Simulation summary

## NbTi2Si2C5 in No. 156, Ga(Si) center (site 1 of 2), 1/8 substitution
TASK results
N(E) within ~0.4 eV of E_F: 0.265 states/eV per atom

## lithium platinum oxide (Li2PtO3) in No. 12, Mg(Li) center (site 1 of 3), 1/12 substitution
PBEsol results
energy of substitution: 0.00 eV

## intermetallic NbMo(001) surface in No. 227, thickness t = 12.8 Å
HSE06 results
theoretical band gap E_g: 0.00 eV

## copper rhodium selenide (Cu2RhSe4) in No. 10, Br(Se) center (next to 2 Cu and 2 Rh), 1/16 substitution
GAM results
N(E) within ~0.4 eV of E_F: 0.512 states/eV per atom

## AgAuGa2Se4 in I-4, Cd substituting for Ag, 1 in 5
TM results
remark: doubtful: it includes the strain energy of another functional's geometry
energy of substitution: 0.14 eV

## VWCr2 in P4/mmm, Nb substituting for W, 1 in 8
OFR2 results
N(E) within ~0.4 eV of E_F: 0.673 states/eV per atom

## radium iron tantalum oxide (Ra2FeTaO6) in No. 225
PBEsol+U results
remark: not the ground state
largest local spin magnetic moment μ_spin: 4.255 μ_B

## Sr3RuFe2O9 in P-3m1, Ir substituting for Fe, 1 in 6
r2SCAN results
N(E) within ~0.4 eV of E_F: 0.200 states/eV per atom
spin polarization P close to the Fermi level: 6.39 %
total spin moment per cell: 32.37 μ_B
largest local spin magnetic moment μ_spin: 3.678 μ_B

## Pb2CdS2Se in No. 139, P(S) center, P doping level: 5.56%
r2SCAN results
theoretical HOMO-LUMO energy gap ΔE_HL: 0.000 eV

## Sc3CAs in No. 63
PET-OMat-S (machine-learned potential) results
remark: without LO-TO splitting
ω_max(Γ): 515 1/cm

## titanium nitride (Ti4N) in No. 65
optB86b-vdW results
N(E) within ~0.4 eV of E_F: 0.928 states/eV per atom

## hexagonal TbH3O3(0001) surface, thickness t = 8.8 Å
MACE-MPA-0 (machine-learned potential) results
surface energy γ: 0.65 J m⁻²

## scandium telluride (Sc2Te3) in No. 70, (001) surface plane, thickness t = 6.1 Å
LDA results
CBM depth below vacuum: 4.52 eV

## intermetallic Ti2RuAl3(10-10) surface in No. 194, thickness t = 4.4 Å
PBEsol results
surface energy γ: 1.72 J m⁻²

## intermetallic HfAu5(010) surface in No. 65, thickness t = 6.0 Å
r2SCAN results
WF: 4.93 eV

## ordered Sr0.25Ca0.75Mg in No. 123, Zr(Ca) center (site 1 of 3), Zr doping level: 16.7%
r2SCAN results
N(E) within ~0.4 eV of E_F: 0.809 states/eV per atom